Computed values

We ran r2SCAN on HSE06 geometries on the (Oᵢ + P_Si) complex in 4H-carborundum (4H polytype, charge 0, spin 1/2, on the hexagonal site of Si, about Cs symmetry) (remark: this charge is never the stable one) and found that its N↑ − N↓ summed over all C atoms is 0.35 electrons, its N↑ − N↓ summed over all O atoms is 0.02 electrons, its N↑ − N↓ summed over all P atoms is 0.30 electrons and its N↑ − N↓ summed over all Si atoms is 0.34 electrons.
We ran r2SCAN on HSE06 geometries on the (Cᵢ + Sn_Si) complex in elemental silicon (Si) (charge -1, spin 1/2, about Cs symmetry) (remark: probably depends on the cell's size) and found that its N↑ − N↓ summed over all C atoms is 0.01 electrons, its N↑ − N↓ summed over all Si atoms is 0.97 electrons and its N↑ − N↓ summed over all Sn atoms is 0.02 electrons.
We ran DD-PBE0 on HSE06 geometries on the (Hᵢ + C_O) complex in α-quartz silicon(IV) oxide (charge 0, spin 1/2, about C1 symmetry) and found that its N↑ − N↓ summed over all C atoms is 0.80 electrons, its N↑ − N↓ summed over all H atoms is 0.07 electrons, its N↑ − N↓ summed over all O atoms is 0.10 electrons and its N↑ − N↓ summed over all Si atoms is 0.04 electrons.